DFT results

r2SCAN gives trinickel phosphide (Ni3P) (space group No. 87) a crystallographic density Dx of 7.90 g/cm^3, an energy relative to competing phases of 80 meV/atom, an atomization energy per atom of 4.69 eV atom⁻¹ and an electronic density of states at the Fermi level N(EF) of 0.59 per eV per atom. In experiments on Ni3P (Fe3P type, I-4), the density is 7.7 g/cm³ (298 K). HSE06 predicts that LiCa7Cu8O16 (space group Cm) has a crystallographic density Dx of 4.67 g/cm^3 and an energy relative to competing phases of 65 meV/atom. r2SCAN predicts that Ca3Au2O4 (space group No. 12) has a crystallographic density Dx of 6.98 g/cm^3, an energy relative to competing phases of 100 meV/atom and an atomization energy per atom of 4.83 eV atom⁻¹. r2SCAN+rVV10 predicts that CsGa(SeO4)2 (space group No. 148) has a crystallographic density Dx of 4.33 g/cm^3, an energy relative to competing phases of -47 meV/atom and an atomization energy per atom of 3.96 eV atom⁻¹. r2SCAN+rVV10 predicts that CaTe2O2F10 (space group No. 2) has a crystallographic density Dx of 4.00 g/cm^3, an energy relative to competing phases of 67 meV/atom and an atomization energy per atom of 3.81 eV atom⁻¹. r2SCAN predicts that Sr3TiO5 (space group P4/ncc) has a crystallographic density Dx of 4.49 g/cm^3, an energy relative to competing phases of 41 meV/atom and an atomization energy per atom of 5.92 eV atom⁻¹. r2SCAN+U predicts that Ba15PbCu8W8O48 (space group Pm) has a crystallographic density Dx of 7.73 g/cm^3 and an energy relative to competing phases of 14 meV/atom. r2SCAN gives V9S11 (space group No. 12) a crystallographic density Dx of 3.77 g/cm^3, an energy relative to competing phases of 84 meV/atom and an atomization energy per atom of 4.95 eV atom⁻¹. r2SCAN predicts that NaSi2As3 (space group P42/nmc) has a crystallographic density Dx of 3.45 g/cm^3, an energy relative to competing phases of 36 meV/atom and an atomization energy per atom of 3.42 eV atom⁻¹. HSEsol gives AgMg26Se26At (space group No. 216) a crystallographic density Dx of 3.51 g/cm^3 and an energy relative to competing phases of 54 meV/atom. r2SCAN+rVV10 predicts that Sr3SnO (space group No. 194) has a crystallographic density Dx of 4.79 g/cm^3, an energy relative to competing phases of 35 meV/atom and an atomization energy per atom of 4.12 eV atom⁻¹. In experiments on Sr3SnO (perovskite type, Pm-3m), the density is 4.78 g/cm³. r2SCAN gives Ba8O(O2)7 (space group No. 107) a crystallographic density Dx of 5.63 g/cm^3, an energy relative to competing phases of 4 meV/atom and an atomization energy per atom of 4.70 eV atom⁻¹. r2SCAN+rVV10 predicts that silicon monoselenide (SiSe) (space group No. 36) has a crystallographic density Dx of 3.64 g/cm^3 and an atomization energy per atom of 4.09 eV atom⁻¹. r2SCAN+rVV10 predicts that CsGdZnSe3 (space group No. 63) has a crystallographic density Dx of 5.46 g/cm^3, an energy relative to competing phases of -24 meV/atom and an atomization energy per atom of 4.12 eV atom⁻¹. In experiments on it, the density is 5.439 g/cm³ (orthorhombic, 153 K, X-ray density from lattice parameters). r2SCAN gives Cs2Th2O5 (space group No. 12) a crystallographic density Dx of 6.78 g/cm^3, an energy relative to competing phases of 75 meV/atom and an atomization energy per atom of 6.17 eV atom⁻¹. r2SCAN predicts that Hg3PtAu2Ir2Te6 (space group No. 63) has a crystallographic density Dx of 10.95 g/cm^3, an atomization energy per atom of 3.18 eV atom⁻¹ and an electronic density of states at the Fermi level N(EF) of 0.193 per eV per atom.